Calculated properties

formula  space group  case  theory  remark  result
β-Si3N4  P63/m  Ge on Si's site next to a vacancy of N, on the N site with 3 Si neighbours at a mean 1.73 Å, net spin 0 μB at charge +3 and 1 μB at charge +2  DFT-r2SCAN  one charge is never the lowest (negative U); one charge would lose its carrier to a band; such values missed their lab check  relaxation energy (charge +2, from the geometry of charge +3) 2.25 eV
monoclinic HfO2  -  substitutional vanadium on the hafnium site, net spin 1 μB at charge 0 and 2 μB at charge -1  HISS  such values missed their lab check  relaxation energy (charge 0, from the geometry of charge -1) 1.16 eV; Huang Rhys factor (charge 0, from the geometry of charge -1) 23; effective phonon energy (charge 0, along the 0/-1 configuration coordinate) 44 meV; relaxation energy (charge -1, from the geometry of charge 0) 1.32 eV; Huang Rhys factor (charge -1, from the geometry of charge 0) 28; effective phonon energy (charge -1, along the 0/-1 configuration coordinate) 42 meV
bixbyite In2O3  Ia-3  substitutional bismuth on the indium site, on the In site with 6 O neighbours at a mean 2.19 Å, net spin 0 μB at charge +2 and 1 μB at charge +1, in a metastable form at charge +2  DD-r2SCAN  from an extrapolated curve; such values missed their lab check  relaxation energy (charge +1, from the geometry of charge +2) 1.00 eV; Huang Rhys factor (charge +1, from the geometry of charge +2) 19
baddeleyite (ZrO2)  -  substitutional ruthenium on the zirconium site, net spin 2 μB at charge +2 and 3 μB at charge +1  DFT-r2SCAN  the spin is unsure; a lower electronic state was found; from an extrapolated curve; such values missed their lab check  relaxation energy (charge +2, from the geometry of charge +1) 1.10 eV; Huang Rhys factor (charge +2, from the geometry of charge +1) 30